optB88-vdW//rev-vdW-DF2 run on elementary step HCHO* + * → CH₂* + O* on Ru(101̄5) (remark: the same calculation in rev-vdW-DF2 missed its lab check) finished: energy barrier for the surface reaction from the adsorbed initial state = 0.78 eV, transition-state energy referenced to the vapor-phase reactant = -1.01 eV
rev-vdW-DF2 run on dissociation of adsorbed cyclo[CH₂CHCHCHCHCH] into adsorbed C₆H₆ and H on the Mo(110) surface (remark: this method missed its lab check) finished: energy barrier for the surface reaction from the adsorbed initial state = 0.10 eV
optB88-vdW//rev-vdW-DF2 run on splitting of chemisorbed CH₃CHCH₃ into adsorbed CH₃CCH₃ and a hydrogen adatom on Si-terminated C54-type TiSi₂(111) (remark: the same calculation in rev-vdW-DF2 missed its lab check) finished: energy barrier for the surface reaction from the adsorbed initial state = 0.95 eV
RPBE//rev-vdW-DF2 run on cleavage of hydrogen from surface-bound CoH(PF₃), with Co(PF₃) and H both staying adsorbed, on CoSi₂(111) terminated by silicon finished: energy barrier for the surface reaction from the adsorbed initial state = 0.14 eV
RPBE//rev-vdW-DF2 run on dissociation of adsorbed HCHO into adsorbed HCO and H on the Ir(111) surface precovered with 1.9 MeCp ligands per nm², supercell area of 1.61 nm² (remark: the saddle is mainly another motion than the bond's breaking) finished: energy barrier for the surface reaction from the adsorbed initial state = 0.16 eV, ETS − E(separately adsorbed products) = 0.72 eV
RPBE//rev-vdW-DF2 run on the reaction SiCl3CH2CHCH2* → CH2CHCH2* + SiCl3* on Ni/Si-terminated NiSi(111) (remark: only an estimate, as no saddle converged) finished: energy barrier for the surface reaction from the adsorbed initial state = 2.51 eV, transition-state energy referenced to the vapor-phase reactant = 1.94 eV
r²SCAN+rVV10//rev-vdW-DF2 run on elementary step RhF₄* + * → RhF₃* + F* on Rh(111) (remark: the same calculation in rev-vdW-DF2 missed its lab check; the slab's lower magnetic state isn't used) finished: energy barrier for the surface reaction from the adsorbed initial state = 0.85 eV
rev-vdW-DF2 run on reaction Al(iPr-amd)I* → Al(iPr-amd)* + I* on Al/Ni-terminated NiAl(110), iPr-amd: N,N'-diisopropylacetamidinate (remark: this method missed its lab check; a bond is so stretched that an adsorbate may be little more than its pieces) finished: energy barrier for the surface reaction from the adsorbed initial state = 0.18 eV
rev-vdW-DF2 run on the reaction HF* → F* + H* on Si-terminated NiSi2(111) (remark: this method missed its lab check) finished: energy barrier for the surface reaction from the adsorbed initial state = 0.47 eV, transition-state energy referenced to the vapor-phase reactant = 0.28 eV
rev-vdW-DF2 run on HCN* → CN* + H* on the Mo/Si-terminated (110) surface of tetragonal MoSi₂ (remark: this method missed its lab check; a much lower path may exist) finished: energy barrier for the surface reaction from the adsorbed initial state = 1.58 eV, transition-state energy referenced to the vapor-phase reactant = -0.65 eV
r²SCAN+rVV10//rev-vdW-DF2 run on the reaction Mo(NH2)F3* → Mo(HF)(NH)F2* on Mo/N-terminated β-Mo2N(001) (remark: the same calculation in rev-vdW-DF2 missed its lab check; may include the slab's own magnetism; only an estimate, as no saddle converged) finished: energy barrier for the surface reaction from the adsorbed initial state = 2.61 eV